Simulation summary

heavily Al-doped 4H-SiC (P6_3mc) with 2.08% substitution on the C sublattice (1.0×10²¹ cm⁻³), dopants: neutral and periodic, site: hexagonal, neighbors: 4 Si, lattice: undoped r2SCAN, site symmetry: 3m, SOC: off
functional: r²SCAN
remark: not checked against measurements; another form is close in energy, and other methods may prefer it; the valence band edge is ill-defined
energy shift on doping of the lowest component of the split valence band maximum in the majority-spin channel: -0.202 eV
spectral weight of the lowest majority-spin VBM-derived level: 72 %
energy of the second-lowest majority-spin VBM-derived level relative to the undoped VBM: 0.917 eV
majority-spin spectral weight of the second-lowest level of the split valence band edge: 22 %

GaN:Ge (P63mc, [Ge] = 1.2×10²¹ cm⁻³, 2.78% of N sites), neutral dopants in a periodic supercell, undoped r2SCAN lattice parameters, without SOC
functional: r²SCAN
remark: not checked against measurements; the valence band edge is ill-defined
energy shift on doping of the lowest component of the split valence band maximum in the majority-spin channel: -0.132 eV
spectral weight of the lowest majority-spin VBM-derived level: 75 %
energy of the second-lowest majority-spin VBM-derived level relative to the undoped VBM: 1.064 eV
majority-spin spectral weight of the second-lowest level of the split valence band edge: 18 %

heavily In-doped 4H-SiC (P6_3mc) with 2.78% substitution on the Si sublattice (1.3×10²¹ cm⁻³), dopants: neutral and periodic, site: hexagonal, neighbors: 4 C, lattice: undoped r2SCAN, site symmetry: 3m, SOC: off
functional: HSE06 on r2SCAN geometries
remark: not checked against measurements; another form is close in energy, and other methods may prefer it; its carriers are neither clearly free nor bound; the valence band edge is ill-defined
energy of the lowest minority-spin VBM-derived level relative to the undoped VBM: -0.193 eV
minority-spin spectral weight of the lowest level of the split valence band edge: 63 %
shift due to doping of the second-lowest minority-spin level arising from the splitting of the valence band maximum (VBM): 0.670 eV
VBM spectral weight in the second lowest of its split levels (minority spin): 33 %

Si3Ge (P-4m2) with N on 2.08% of the Si sites (7.5×10²⁰ cm⁻³), ordered alloy, periodic array of neutral dopants, site beside 4 Si, at the undoped r2SCAN lattice, site symmetry m, no spin-orbit coupling
functional: TASK on r2SCAN geometries
remark: not checked against measurements
energy shift on doping of the lowest component of the split valence band maximum in the majority-spin channel: -0.158 eV
spectral weight of the lowest majority-spin VBM-derived level: 12 %
energy of the second-lowest majority-spin VBM-derived level relative to the undoped VBM: -0.104 eV
majority-spin spectral weight of the second-lowest level of the split valence band edge: 45 %
shift on doping of the third-lowest level into which the valence band edge splits (majority spin): 0.129 eV
spectral weight of the third-lowest level into which the valence band edge splits (majority spin): 31 %

N-substituted 2H-WS2 (P63/mmc, 2.08% of S replaced, N_N = 7.7×10²⁰ cm⁻³), layered bulk, neutral dopants in a periodic supercell, undoped r2SCAN+rVV10 lattice parameters, without SOC
functional: LAK on r2SCAN+rVV10 geometries
remark: not checked against measurements
shift of the lowest VBM sublevel (doped − undoped): -0.731 eV
lowest-sublevel spectral weight of the split valence band edge E_v: 13 %
valence band edge shift due to doping (second split component from the bottom): 0.174 eV
VBM spectral weight (second split component from the bottom): 83 %

3C-SiC (F-43m) with Al on 3.7% of the Si sites (1.8×10²¹ cm⁻³), periodic array of neutral dopants, at the undoped r2SCAN lattice, no spin-orbit coupling
functional: HSE06 on r2SCAN geometries
remark: not checked against measurements
shift of the lowest VBM sublevel (doped − undoped): -0.450 eV
lowest-sublevel spectral weight of the split valence band edge E_v: 12 %
valence band edge shift due to doping (second split component from the bottom): 0.197 eV
VBM spectral weight (second split component from the bottom): 87 %

Fd-3m Si_(1−x)In_x with x = 1.85% (9.2×10²⁰ substitutional In atoms per cm³), neutral dopants in a periodic supercell, undoped r2SCAN lattice parameters, without SOC
functional: TASK on r2SCAN geometries
remark: not checked against measurements
shift of the lowest VBM sublevel (doped − undoped): -0.544 eV
lowest-sublevel spectral weight of the split valence band edge E_v: 24 %
valence band edge shift due to doping (second split component from the bottom): 0.315 eV
VBM spectral weight (second split component from the bottom): 74 %

Fd-3m Si_(1−x)N_x with x = 0.781% (3.9×10²⁰ substitutional N atoms per cm³), periodically repeated neutral impurity with 3m point symmetry, at the pure host's r2SCAN lattice constants, SOC not included
functional: r²SCAN
remark: not checked against measurements; another form is close in energy, and other methods may prefer it
energy shift on doping of the lowest component of the split valence band maximum in the majority-spin channel: -0.032 eV
spectral weight of the lowest majority-spin VBM-derived level: 63 %
energy of the second-lowest majority-spin VBM-derived level relative to the undoped VBM: 0.042 eV
majority-spin spectral weight of the second-lowest level of the split valence band edge: 30 %